Simulation summary

[r2SCAN+rVV10] initially bare AlN(10-10), after adsorbing 4.3 HCl per nm², 0.93 nm² cell (remark: from a provisional projection): ICOHP_avg,before of retained N–Al back bonds for surface N that ends up bonded to 1 added H = -6.81 eV, mean ICOHP per intact N–Al back bond in the modified surface, surface N carrying 1 added H = -5.52 eV
[r2SCAN+rVV10] S/Al(110) with 13.3 S atoms nm⁻² adsorbed on the originally clean surface, 0.90 nm² surface cell (remark: a rebuilt layer, which a real surface needn't reach; from a provisional projection): average ICOHP of the intact Al–Al back bonds before surface modification, for a lifted surface Al that binds 4 added S = -2.69 eV, mean ICOHP of the surviving back bonds to aluminum after modification, for a lifted surface aluminum atom bonded to 4 of the added sulfur atoms = -0.61 eV
[r2SCAN+rVV10] initially bare NiAl(110), after adsorbing 1.1 Cl per nm², 0.92 nm² cell (remark: from a provisional projection): ICOHP_avg,before of retained Ni–Al back bonds for surface Ni that ends up bonded to 1 added Cl = -1.56 eV, mean ICOHP per intact Ni–Al back bond in the modified surface, surface Ni carrying 1 added Cl = -1.41 eV
[r2SCAN+rVV10] RuAl (110) surface, bare before adsorption, with 23.9 × 10¹⁴ F atoms/cm² adsorbed, 1.00 nm² surface cell (remark: a rebuilt layer, which a real surface needn't reach; from a provisional projection; r2SCAN+rVV10's magnetism here may be an artefact): ICOHP_avg,before of retained Ru–Al back bonds for surface Ru that ends up bonded to 1 added F = -1.68 eV, mean ICOHP per intact Ru–Al back bond in the modified surface, surface Ru carrying 1 added F = -1.67 eV
[r2SCAN+rVV10] F-containing a-Al₂O₃ with 0.9 HF/nm² adsorbed (rearranged structure), 1.11 nm² surface cell (remark: a rebuilt layer, which a real surface needn't reach; from a provisional projection; one patch of a glass that a learned potential made): ICOHP_avg,before of retained O–Al back bonds for surface O that ends up bonded to 1 added H = -5.59 eV, mean ICOHP per intact O–Al back bond in the modified surface, surface O carrying 1 added H = -5.53 eV